Simulation summary

With transition-state theory with Eckart tunneling on ωB97M-V//ωB97X-D3(BJ), we obtain for the gas-phase protolysis BBr2Cl + HCl → BBrCl2 + HBr (remark: this method missed its lab check on rates) a log10 of the bimolecular rate constant in cm³/(molecule·s) at 100 °C (high-pressure limit) of -25.1, a log10 of the bimolecular rate constant in cm³/(molecule·s) at 200 °C (high-pressure limit) of -22.5, a log10 of the bimolecular rate constant in cm³/(molecule·s) at 300 °C (high-pressure limit) of -20.8 and a log10 of the bimolecular rate constant in cm³/(molecule·s) at 400 °C (high-pressure limit) of -19.6. Calculations on the gas-phase abstraction MoO2(acac)2 + CH3 → MoO2(CH3C(O)CHC(CH2)O)(acac) + CH4 (acac: acetylacetonate) with PW6B95-D3(BJ)//ωB97X-D3(BJ) (remark: the same calculation in ωB97M-V missed its lab check on transition metals' reaction enthalpies) yield a molar reaction enthalpy Δ_rH at T = 298 K of -57.8 kJ/mol. With r²SCAN on HSE06 geometries, we obtain for substitutional aluminum on the silicon site complexed with substitutional fluorine on the oxygen site in ZrSiO₄ (zirconium(IV) silicate) in I4₁/amd, tetragonal (charge -1, spin 1/2, about Cs symmetry, nucleus: O with 1 Si at 1.62 Å and 2 Zr at 2.15 to 2.34 Å, 2.34 Å from the atom with the most spin) (remark: in a test radical the isotropic part was over 25% off the all-electron value) a Fermi contact hyperfine coupling a_iso of ¹⁷O of 0.95 MHz and a ¹⁷O anisotropic HFCC A_aniso (A∥ = A_iso + 2A_aniso) of -0.18 MHz. Calculations on the reaction Ir(EtCp)(cod)* → Ir(EtCp)* + cod* on Ir(100) (cod: 1,5-cyclooctadiene) with harmonic transition-state theory on r²SCAN+rVV10//rev-vdW-DF2 (remark: the same calculation in rev-vdW-DF2 missed its lab check on barriers; only an estimate, as no saddle converged) yield a log10 k_f(200 °C) in s⁻¹ of -21.9, a log10 k_f(300 °C) in s⁻¹ of -15.5, a log10 k_f(400 °C) in s⁻¹ of -11.1, a log10(k_rev/s⁻¹) at 300 °C, per site at unit coverages of -49.3 and a log10 of the reaction probability per gas-surface collision at 300 °C of -14.3. With r2SCAN meta-GGA, we obtain for substitutional scandium on the hafnium site complexed with a vacant oxygen site in monoclinic hafnium(IV) oxide (3-fold Hf-coordinated O site, mean distance 2.08 Å, total magnetic moment 1 μB for q = 0 and 0 μB for q = -1, metastable configuration for q = -1) (remark: the host also self-traps holes; such energies were too low in their lab check) a vertical photoluminescence energy for hole capture at charge -1 of 2.90 eV. With TASK on r²SCAN+rVV10 geometries, we obtain for a shorted capacitor of polar (Pca21) Hf0.5Zr0.5O2 (001) between Mo(110) electrodes (8 cation planes thick, ordered alloy, bcc Mo strained to fit the film, abrupt single-domain model, polarization counted from cubic fluorite, with Nb in place of the metal of the electrode's first plane at its top interface, polarized away from the top interface) (remark: not checked against measurements) an electric field in the film perpendicular to the interfaces (positive in the polarisation direction) of 3.5 MV/cm. Calculations on the gas-phase dissociative electron attachment e⁻ + Sn(hmds)(OH) → Sn(hmds)⁻ + OH (hmds: bis(trimethylsilyl)amido) with r²SCAN-D4//ωB97X-D3(BJ) (remark: not checked against measurements) yield a thermochemical onset at 0 K of 2.72 eV. Calculations on the aqueous cleavage of the Sn-O bond of Sn(OH)3-OSn(OH)2CH3 (a cluster model of a tin-oxo resist) by HF with H3O⁺ (extra explicit H2O: 3, etchant: 1 M and pre-associated, path: alternative to the lowest found, first step: metal binds the incoming group) with r²SCAN-D4/SMD//B3LYP-D4 (remark: this method missed its lab check; the metal has fewer neighbors than in many solids, so may react far more easily than its film; the metal may hold too few waters; ωB97M-V's barriers on metals are below measured ones; forms with a further bridge, which can be much lower, were left out) yield a ΔG‡ at 25 °C (maximum rise in G from the reactants or any prior minimum) of 48.4 kJ/mol.